MgScHfS4 (magnesium scandium hafnium sulfide) (space group Imma) / r2SCAN / imaginary part of the dielectric constant due to interband transitions at 3 eV 0.97 / imaginary part of the dielectric constant due to interband transitions at 5 eV 3.7
HfRuGa (space group P-62m) / r2SCAN / imaginary part of the dielectric constant due to interband transitions at 0.5 eV 67 / imaginary part of the dielectric constant due to interband transitions at 0.75 eV 31 / imaginary part of the dielectric constant due to interband transitions at 1 eV 31 / imaginary part of the dielectric constant due to interband transitions at 1.25 eV 27 / imaginary part of the dielectric constant due to interband transitions at 1.5 eV 22 / imaginary part of the dielectric constant due to interband transitions at 2 eV 12
CaMgZnAl intermetallic (space group F-43m) / r2SCAN / imaginary part of the dielectric constant due to interband transitions at 3 eV 13 / imaginary part of the dielectric constant due to interband transitions at 5 eV 3.2
Ti6WRu5 intermetallic (space group Immm) / r2SCAN / imaginary part of the dielectric constant due to interband transitions at 3 eV 25 / imaginary part of the dielectric constant due to interband transitions at 5 eV 15
NbWMo2 (space group Immm) / r2SCAN / imaginary part of the dielectric constant due to interband transitions at 3 eV 20 / imaginary part of the dielectric constant due to interband transitions at 5 eV 23
MgTi2Pd4Zn intermetallic (space group R-3m) / r2SCAN / imaginary part of the dielectric constant due to interband transitions at 0.5 eV 88 / imaginary part of the dielectric constant due to interband transitions at 0.75 eV 38 / imaginary part of the dielectric constant due to interband transitions at 1 eV 17 / imaginary part of the dielectric constant due to interband transitions at 1.25 eV 18 / imaginary part of the dielectric constant due to interband transitions at 1.5 eV 17 / imaginary part of the dielectric constant due to interband transitions at 2 eV 14
Sc6GeAs2Te3 (space group C2/m) / r2SCAN / imaginary part of the dielectric constant due to interband transitions at 3 eV 10 / imaginary part of the dielectric constant due to interband transitions at 5 eV 8.8
Ta4GaSiC2 (space group P-6m2) / r2SCAN / imaginary part of the dielectric constant due to interband transitions at 3 eV 15 / imaginary part of the dielectric constant due to interband transitions at 5 eV 10